ScSeS (No. 2), calculated at 300 K; DFT-r2SCAN; frequency at 50% cumulative lattice thermal conductivity 59 cm⁻¹; frequency at 90% cumulative lattice thermal conductivity 200 cm⁻¹
LaCrAsO (No. 129); DFT-r2SCAN; minimum lanthanum–oxygen bond distance d_min 2.38 angstrom; minimum chromium–arsenic bond distance d_min 2.53 angstrom